Computed values

1. bare TiN(100), reaction [C2H5S]* + MoCl5 → Cl* + [C2H5S]MoCl4* at a full inhibitor layer of diethyl sulfide (bound by Et2S → C2H5S* + C2H5*; 2.2 per nm²), 1.78 nm² cell: rev-vdW-DF2//r2SCAN+rVV10 (remark: not checked against measurements; in the adsorbed product the ligand only bridges to the surface; other bonds change too) reaction energy (from the separated reactants to the adsorbed products) -2.81 eV